DFT results

Q: What does r2SCAN give for Fe6Ga2B (#189)?
A: The largest atomic moment is 2.71 μB, the magnetisation is 1.68 T, the size of the spin polarisation at Fermi level is 71 % and the lead of parallel spins over the best other order is 42 meV per magnetic atom.

Task: estimate the r2SCAN result for Bi8VSi7O28 (P1) (remark: the magnetic order is undecided).
Answer: largest atomic moment 0.70 μB, magnetisation 0.02 T and lead of parallel spins over the best other order 0.0 meV per magnetic atom

Q: What does r2SCAN give for CoIr (#141)?
A: The largest atomic moment is 1.86 μB, the magnetisation is 0.86 T, the size of the spin polarisation at Fermi level is 27 % and the lead of parallel spins over the best other order is 4 meV per magnetic atom.

Task: estimate the r2SCAN result for Y3CuGe3 (#44).
Answer: largest atomic moment 0.08 μB, magnetisation 0.05 T, size of the spin polarisation at Fermi level 19 % and lead of parallel spins over the best other order 5 meV per magnetic atom